Calculated properties

HSE06 predicts that Sr2UCu2S5 (C2/m) has a theoretical bandgap energy of 1.51 eV. LDA+SOC predicts that Ti5Fe4Ir (P4/mmm) has a magnetic moment of 0.06 μB/atom. PBEsol+DMFT predicts that FeCo7 (Fm-3m) (biaxially strained by -2% in the (001) plane) has a maximum dynamically screened moment of a d shell in the paramagnetic state of 1.637 μB, a largest unscreened (instantaneous) d-shell local moment of 2.284 μB and a mass enhancement m*/m of 2.246. MGGAC predicts that PrNi5 (P6/mmm) (+1.6% biaxial strain in the (0001) plane) (remark: doubtful: the cells may differ in a second way, such as a distortion that only some of them made, so their differences needn't come from the stated change) has an electronic DOS in a window of about ±0.2 eV centered on the Fermi energy of 0.692 states/eV per atom. PBEsol+U gives USiO4 (I41/amd) a magnetic moment of 0.33 μB/atom. PBEsol gives Ga2Al5As2Sb5 (R3m) a V/N of 27.3 Å³ per atom. N12 gives Zr3AlC (Pm-3m) (biaxially strained by -0.5% in the (001) plane) an electronic DOS in a window of about ±0.2 eV centered on the Fermi energy of 0.417 states/eV per atom, an E_strain of 1.149 meV per atom and a mean in-plane stress (negative in compression) of -1.758 GPa. HSE06+BSE gives GeH3Br (Cmc21) a binding energy of the first direct exciton of 1.668 eV, a lowest bright exciton energy of 3.846 eV and a refractive index at 589 nm including excitonic effects of 1.896. WC gives B2 TiRu (Pm-3m) (-1.5% [111] uniaxial strain) an electronic DOS in a window of about ±0.2 eV centered on the Fermi energy of 0.266 states/eV per atom, an average band velocity magnitude at E_F of 6.832 10⁵ m/s, an E_strain of 2.792 meV per atom and a uniaxial tensile stress (negative in compression) of -3.859 GPa. PBEsol+SOC predicts that UAu4Al (F-43m) has an electronic DOS in a window of about ±0.2 eV centered on the Fermi energy of 1.277 states/eV per atom, a max. atomic spin moment m_s of 2.109 μB and a largest orbital moment magnitude on any atom of 3.032 μB. WC+SOC predicts that ordered In0.5Al0.5P0.5As0.5 (Pmm2) (uniaxial ε_[001] = +3%, ε_⊥ = 0) has a theoretical bandgap energy of 0.73 eV. PBEsol predicts that AlH3 (R-3c) (at 20 GPa) has a softest optical mode frequency at q = 0 (negative if unstable) of 294.4 cm^-1, an ε_∞ (isotropic average) of 6.238, a direction-averaged n(0) of 2.498 and a refractive index difference n_e − n_o of -0.067.